Formula, Space group, Theory, Result
Sc-Co-Rh compound Sc3CoRh2, "P4/mmm, #123", DFT (r2SCAN), imaginary dielectric function ε_2 (interband only) at 3 eV 11; imaginary dielectric function ε_2 (interband only) at 5 eV 14
Ce-Rh compound CeRh3, "Pm-3m, #221", DFT (r2SCAN), "CIELAB lightness L* 79; a* 15; CIELAB b* 5; CIE 1976 a,b chroma 15"